r2SCAN meta-GGA predicts that Pd4Au3In2 (space group C2/m) has a lattice parameter a of 8.488 Å, a cell parameter along the b axis of 4.228 Å and a c-axis length of 8.577 Å.

r2SCAN meta-GGA predicts that cubic RuRhZnSn (space group F-43m) has a lattice parameter a of 6.195 Å.

HSE06 hybrid DFT gives iron substituting for vanadium in zircon-type scandium vanadate (space group I4_1/amd) (12.5% Fe-doped) a lattice parameter a of 6.769 Å, a c-axis length of 6.102 Å, a mean dopant–neighbour distance over the 4 closest atoms of 1.686 Å and a per-atom volume change ΔV/V0 of -0.102 %.

r2SCAN meta-GGA predicts that V substituting for Ti in LaTiAlGe2 (space group I-4m2) (1 in 5) has a lattice parameter a of 4.110 Å, a c-axis length of 12.00 Å, a mean dopant–neighbour distance over the 8 closest atoms of 2.748 Å and a per-atom volume change ΔV/V0 of -0.254 %.

DFT (PBEsol) gives arsenic substituting for oxygen in rhombohedral perovskite LAO (1-in-24 replacement) a lattice parameter a of 5.452 Å, a c-axis length of 13.15 Å, a mean dopant–neighbour distance over the 2 closest atoms of 2.241 Å and a per-atom volume change ΔV/V0 of 5.163 %.

r2SCAN meta-GGA gives Zr substituting for Nb (7-fold site) in Nb3B4 (space group C2/m) (1 in 15) a lattice parameter a of 4.573 Å, a cell parameter along the b axis of 14.15 Å, a c-axis length of 3.148 Å, a mean dopant–neighbour distance over the 7 closest atoms of 2.454 Å and a per-atom volume change ΔV/V0 of 0.938 %.

r2SCAN meta-GGA gives hafnium substituting for titanium (next to 6 Ga and 6 Ti) in orthorhombic Ti2Ga (space group Cmcm) (6.25% Hf-doped) a lattice parameter a of 3.058 Å, a cell parameter along the b axis of 14.01 Å, a c-axis length of 4.569 Å, a mean dopant–neighbour distance over the 12 closest atoms of 2.917 Å and a per-atom volume change ΔV/V0 of 1.331 %.

DFT (PBEsol) predicts that orthorhombic Au2Al (space group Fmmm) has a lattice parameter a of 4.701 Å, a cell parameter along the b axis of 4.707 Å, a density of 14.45 g/cm^3, an avg. NN distance rNN of 2.721 Å and an average distance from Au to its 14 nearest neighbors of 2.956 Å.